First-principles data

crystal; symmetry; system; theory; result
LuMgNO; #123; (110)-plane biaxial strain: +2%; PET-OMAD-S (machine-learned potential); "ΔE vs. the undeformed cell 9.584 meV atom⁻¹; average in-plane stress (σxx + σyy)/2 (tensile > 0) 6.108 GPa"
In4N2PAs; #82; +3% biaxial (001) strain at constant perpendicular cell length; PBEsol; "ΔE vs. the undeformed cell 20.91 meV atom⁻¹; average in-plane stress (σxx + σyy)/2 (tensile > 0) 5.141 GPa"
RbScTe2; #166; under uniaxial strain of +1% in the [1-100] direction; LDA; "ΔE vs. the undeformed cell 0.430 meV atom⁻¹; σ (uniaxial, tension positive) 0.469 GPa"
Cs2ZnF5; #123; (001)-plane biaxial strain: -2%; MS-PBEl; "ΔE vs. the undeformed cell 2.841 meV atom⁻¹; average in-plane stress (σxx + σyy)/2 (tensile > 0) -0.695 GPa"
Sr2AsBr; R-3m; +3.6% biaxial strain in the (0001) plane, other dimensions held; PET-OMAD-S (machine-learned potential); "ΔE vs. the undeformed cell 18.27 meV atom⁻¹; average in-plane stress (σxx + σyy)/2 (tensile > 0) 2.427 GPa"
Cu3Sn; #194; (11-20)-plane biaxial strain: +1.5%; r2SCAN+rVV10; "ΔE vs. the undeformed cell 2.713 meV atom⁻¹; average in-plane stress (σxx + σyy)/2 (tensile > 0) 2.175 GPa"
2H-SiC; #186; under uniaxial strain of +1.6% in the [1-100] direction; EDIP (force field); "ΔE vs. the undeformed cell 3.118 meV atom⁻¹; σ (uniaxial, tension positive) 6.016 GPa"
LiHgBr3; C2/m; +0.5% biaxial strain in the (001) plane; r2SCAN+D3(BJ); "ΔE vs. the undeformed cell 0.114 meV atom⁻¹; average in-plane stress (σxx + σyy)/2 (tensile > 0) 0.132 GPa"